With r2SCAN, we obtain for Ti4Au2Ga5 (P2/m) a magnetic moment of 0.0 μ_B/atom.
Calculations on Ga1 K1 O6 Ti2 (C2/c, No. 15) with r2SCAN yield a m*_DOS (electrons) of 11 m_e, an electron effective density of states (Nc) at 300 K of 8.7e+20 per cm³, an energy offset of the second conduction band from the first of 0.30 eV, a hole effective mass of 6.4 m_e, a hole density-of-states effective mass of 12 m_e and an effective DOS Nv (T = 300 K) of 1.1e+21 per cm³.
Calculations on Al4 Ga1 Zn1 (P21/m, No. 11) with r2SCAN yield a cell volume per atom of 16 Å³/atom.
With r²SCAN with spin–orbit coupling, we obtain for Br2 Cl2 Hg1 K2 (Pbam, No. 55) a split-off energy Δso of 0.12 eV, a spin-orbit-induced spin splitting in the valence band of 0.00 meV, a spin-splitting coefficient αVB of 0.00 eV Å, a conduction-band spin splitting Δc of 0.00 meV and a k-linear conduction-band spin-splitting coefficient of 0.00 eV Å.
With r2SCAN, we obtain for Al2 Co3 Ir2 Ti1 (P-4m2, No. 115) an ε′(633 nm) of 11 and an ε″(633 nm) of 30.
With r2SCAN, we obtain for Cu1 Ir1 La1 (Imma, No. 74) a B0 of 130 GPa.
Calculations on HfTiW (Imma) with r2SCAN yield an E_f of 0.0 eV/atom.
With r²SCAN+rVV10, we obtain for Au1 Ca1 Se1 Te2 Y1 (Cmcm, No. 63) a B0 of 52 GPa.
Calculations on C19H18O (Cc, No. 9) with r²SCAN+rVV10 yield a computed Eg^dir of 3.69 eV.
With r2SCAN, we obtain for As1 Ba1 Ir2 P1 (I4mm, No. 107) a λ at the reflectance dip of 480 nm and a reflectivity at the dip wavelength of 34 %.
With r2SCAN, we obtain for B1 Ni1 Ru2 Y1 (P4/mmm, No. 123) a computed E_gap of 0.0 eV.
Calculations on ScRh2In (P4/mmm) with r2SCAN yield a Bader volume averaged over Sc sites of 9.9 Å³, a Bader volume averaged over Rh sites of 19.7 Å³ and a Bader volume averaged over In sites of 15.9 Å³.
With r2SCAN, we obtain for Rh3 Sc2 Si3 Zr1 (Amm2, No. 38) an electron occupation of the 3d subshell per scandium atom of 1.9, an occupied Sc 3d band centre relative to EF of -2.34 eV, an electron occupation of the 4d subshell per zirconium atom of 3.0, an occupied Zr 4d band centre relative to EF of -2.68 eV, an electron occupation of the 4d subshell per rhodium atom of 8.3 and an occupied Rh 4d band centre relative to EF of -3.11 eV.
With r²SCAN+rVV10, we obtain for Ba3 Te4 Y1 (Cmmm, No. 65) a minimum Y–Te interatomic distance of 3.17 Å and a minimum Ba–Te interatomic distance of 3.39 Å.
With r2SCAN, we obtain for In3 Mg1 Sr3 (C2/m, No. 12) an elastic stiffness C11 of 41.5 GPa, an elastic stiffness C12 of 28.1 GPa, an elastic stiffness C13 of 20.6 GPa, an elastic stiffness C22 of 39.1 GPa, an elastic stiffness C23 of 23.1 GPa and an elastic stiffness C33 of 53.7 GPa.
With r²SCAN+rVV10, we obtain for C13H21NaO4 (P1) an energy separation between the two highest valence bands of 0.01 eV.